Formula; Space group; System; Functional; Remark; Result; observed
ScAl₃O₆; Cm; -; DFT-PBEsol; -; "density ρ 3.828 g/cc; average distance from each atom to its closest neighbor 1.867 angstrom; cell length a 10.78 angstrom; length of lattice vector b 2.925 angstrom; cell parameter along the c axis 6.343 angstrom; β angle of the conventional unit cell 105.8 deg"; -
RuTeSe; Pmn2₁; (010) surface plane, 12.3 Å thick layer; DFT-PBE; doubtful: it includes the strain energy of another functional's geometry; surface energy per unit area 0.97 J/m^2; -
Cd2I3Cl; R-3m; neutral Cl-on-I antisite, 24-atom cell, from the pure elements; r2SCAN+D3(BJ); -; ΔEf -0.59 eV; -
Hf₂ZrSe₆; C2/m; two-dimensional (2D) nanosheet, 3L; r2SCAN+D3(BJ)-ATM; -; computed band-gap energy 0.62 eV; -
LiAgBi2I8; C2/m; -; HSE06@PBE; -; computed band-gap energy 1.89 eV; -
Cs₄TeSe₅; Cm; -; revTPSS; doubtful: it includes the strain energy of another functional's geometry; formation energy -0.92 eV atom⁻¹; -
HfTi₂N₃; I4/mmm; (110) surface plane, 4.4 Å thick layer; DFT-PBE; -; "average distance from each atom to its closest neighbor 2.090 angstrom; z_max − z_min of the slab's atomic positions 2.319 angstrom; shortest interatomic distance d_min 2.076 angstrom"; -
Sc₂Ge₂S₅; P3̄m1; -; PBE0; -; computed band-gap energy 2.06 eV; -
ZrTi₃O₈; I4̄2m; -; DFT-PBE; -; computed band-gap energy 2.55 eV; -
BN; P6̄m2; two-dimensional (2D) nanosheet, 3L; rev-vdW-DF2; -; cleaving energy 0.40 J/m^2; -
WMoCo₆; P6̄m2; -; SevenNet-l3i5 (machine-learned potential); -; bulk modulus B 255 GPa; -
Al₂NP; R3m; (112̄0) surface plane, 5.2 Å thick layer; DFT-HSE06; -; EA 4.08 eV; -
MgO; -; (001) surface plane, 10.6 Å thick layer; DFT-PBE; -; surface energy per unit area 0.90 J/m^2; surface energy 1.15 J/m² (single crystal, (001) face, 298 K, in air, cleavage)
TiP-type HfP; -; substitutional carbon on the phosphorus site (C_P) (site 2 of 2), 1 in every 16 substituted; DFT-r2SCAN; -; substitutional energy 0.94 eV; -
tetragonal LiInO₂; -; (100) surface plane, 8.7 Å thick layer; DFT-PBE; -; IP 5.58 eV; -
NbSe₂; -; two-dimensional (2D) nanosheet; DFT-PBE; -; "cell length a 3.474 angstrom; vertical height h between the lowest and highest atoms 3.357 angstrom"; -